Computed values

compound	case	theory	remark	integrated s spin density within the atom's PAW sphere [electrons]	p-orbital spin population in the atom's PAW sphere [electrons]
am-InGaZnO<sub>4</sub>	O atom (neighbours Ga at 1.94 Å (which has 3 O), Zn at 1.97 Å (4 O), In at 2.12 Å (5 O), Zn at 2.14 Å (4 O); 3.43 Å from the defect) at an O vacancy holding one H (charge 0; as H on metal; the missing O was bonded to 1 Ga and 2 Zn; nearest metals Ga at 1.9 Å, Zn at 1.9 Å, Zn at 2.2 Å, Zn at 3.4 Å and Ga at 3.8 Å)	DFT-r2SCAN	a learned potential made the glass; it may ionize in a larger cell; this form is never the stable one in HSE06	0.013	0.052